DFT results

Mo$_2$Zn$_9$Al$_3$ (space group P$\bar{3}$m1)
functional: r²SCAN
PDOS(E$_F$) of molybdenum 4d orbitals per eV per atom of Mo: 0.59
PDOS(E$_F$) of zinc 3d orbitals per eV per atom of Zn: 0.007
PDOS(E$_F$) of aluminum 3p orbitals per eV per atom of Al: 0.32

Ba$_3$Hf$_2$MoO$_9$ (space group C2/m)
functional: r²SCAN+U
ratio of bulk to shear moduli (K/G): 1.71
longitudinal sound velocity: 6.24 km/s
transverse sound velocity: 3.57 km/s
Debye sound velocity v$_D$: 3.97 km/s
θ$_D$: 487 K
lower limit of lattice thermal conductivity: 1.3 W m-1 K-1

ScFe$_2$CoC (space group P4/mmm)
functional: r²SCAN
total magnetic moment per atom: 0.30 μB/atom

ScHfZrRh (space group P4mm)
functional: r²SCAN
EFG tensor eigenvalue V$_{zz}$ for Rh: -1.23 ×10²¹ V/m²
η of the EFG at Rh: 0.00

Mg$_5$RuZn$_6$ (space group Cmmm)
functional: r²SCAN
dip position in the reflection spectrum: 490 nm
dip reflectivity R$_{dip}$: 63 %

CsRb$_3$Tl$_2$Br$_6$ (space group C2/m)
functional: r²SCAN+rVV10 shifted to the HSE06 gap
threshold energy for direct absorption of 1 per micrometer: 4.61 eV
calculated onset energy in excess of the band gap E$_g$: 0.06 eV
threshold energy for direct absorption of 10 per micrometer: 5.11 eV
α at 589 nm (direct transitions only): 0.00 per μm
ideal solar cell efficiency η (thickness L = 0.5 μm, direct absorption): 0.0 %

C$_{16}$H$_{12}$O$_3$ (space group P$\bar{1}$)
functional: r²SCAN+rVV10
volume: 9.2 A^3/atom

CoCrSbO$_6$ (space group P4$_2$nm)
functional: r²SCAN+U
volume: 10.0 A^3/atom

α-PbO2-type MnF$_2$
functional: GW (G₀W₀@r²SCAN)
calculated smallest direct gap: 6.22 eV
calculated band gap including spin-orbit coupling: 6.07 eV
quasiparticle weight at the valence band maximum: 0.77
quasi-particle pole strength at the conduction band bottom: 0.86
experiment: MnF2 (rutile, P42/mnm): band gap 9.0 eV

Ra$_2$GdSbO$_6$ (space group Fm$\bar{3}$m)
functional: r²SCAN
total magnetic moment per atom: 0.70 μB/atom

Hf$_4$Zn$_3$Al (space group Pmm2)
functional: r²SCAN
ε″ (interband, 3 eV): 8.9
ε″ (interband, 5 eV): 11

Sc$_2$MnFe$_3$ (space group P6$_3$/mmc)
functional: r²SCAN
real part of the dielectric function at 633 nm: -0.64
imaginary permittivity ε″ at 633 nm: 22

Er$_3$Cu$_3$Sb$_4$ (space group I$\bar{4}$3d)
functional: r²SCAN
single-crystal elastic constant C11: 162 GPa
single-crystal elastic constant C12: 47.5 GPa
single-crystal elastic constant C44: 55.5 GPa

AgZrF$_6$ (space group P$\bar{1}$)
functional: r²SCAN shifted to the HSE06 gap
threshold energy for direct absorption of 1 per micrometer: 2.99 eV
calculated onset energy in excess of the band gap E$_g$: 0.04 eV
threshold energy for direct absorption of 10 per micrometer: 3.45 eV
α at 589 nm (direct transitions only): 0.00 per μm
ideal solar cell efficiency η (thickness L = 0.5 μm, direct absorption): 2.8 %

LiBr$_3$ (space group R$\bar{3}$m)
functional: r²SCAN+rVV10
m$_h$* (ab plane): 1.9 m0
hole eff. mass (c direction): 1.8 m0

rubidium tetrachloroferrate(III) (space group Pnma, no. 62)
functional: HSE06
max. abs. magnetic moment per Fe atom (within atomic spheres): 3.93 μ_B
max. abs. magnetic moment per Cl atom (within atomic spheres): 0.14 μ_B

Cu3Ag2Zn4 (space group C2/m)
functional: r²SCAN
CIE L*: 85
CIELAB a*: 4
color parameter b*: 9
chroma C*: 10

Li$_2$PbTa$_2$O$_7$ (space group I4/mmm)
functional: r²SCAN
splitting of the top two valence bands: 0.36 eV

CaIrAs (space group I41md)
functional: r²SCAN
plasma frequency: 3.02 eV
rms band velocity at the Fermi level: 3.80 ×10⁵ m/s
ρλ: 24.8 ×10⁻¹⁶ Ω m²
plasma frequency along the direction where it is lowest: 2.71 eV
ω$_p$,max: 3.16 eV
ρ$_{0λ}$ along the best axis: 20.5 ×10⁻¹⁶ Ω m²

Tl$_2$Mo$_9$S$_{11}$ (space group R$\bar{3}$)
functional: r²SCAN
PDOS(E$_F$) of thallium 6s orbitals per eV per atom of Tl: 0.022
PDOS(E$_F$) of thallium 6p orbitals per eV per atom of Tl: 0.052
PDOS(E$_F$) of molybdenum 4d orbitals per eV per atom of Mo: 0.61
PDOS(E$_F$) of sulfur 3p orbitals per eV per atom of S: 0.22

FeRh$_5$Ga$_2$ (space group I4/mmm)
functional: r²SCAN
PDOS(E$_F$) of iron 3d orbitals per eV per atom of Fe: 0.40
PDOS(E$_F$) of rhodium 4d orbitals per eV per atom of Rh: 0.82
PDOS(E$_F$) of gallium 4s orbitals per eV per atom of Ga: 0.035
PDOS(E$_F$) of gallium 4p orbitals per eV per atom of Ga: 0.13

KBe$_2$CrF$_8$ (space group R$\bar{3}$)
functional: r²SCAN+U
E$_{hull}$: 11 meV atom⁻¹
density ρ: 2.88 g/cm3

HfAu$_6$Al (space group C2/m)
functional: r²SCAN
CIE L*: 83
CIELAB a*: 0.00
color parameter b*: 6
chroma C*: 6

LaY$_4$Au$_5$ (space group P4/mmm)
functional: r²SCAN
real part of the dielectric function at 633 nm: -4.4
imaginary permittivity ε″ at 633 nm: 9.0